| Formula | Space group | Case | Method | Remark | Activation energy for Co-vacancy-mediated diffusion at equilibrium under Co-rich conditions, referenced to the most stable site [eV] | Equilibrium E_a for Co-vacancy-assisted diffusion from the ground-state site, Si-rich [eV] |
|---|---|---|---|---|---|---|
| CoSi2 | Fm-3m, #225 | Y impurity, chemical potentials bounded by the elemental phases or spontaneous vacancy formation, competing compounds not considered | optB86b-vdW on r²SCAN geometries | the same calculation in r2SCAN missed its lab check; this route is in doubt | 5.89 | 2.54 |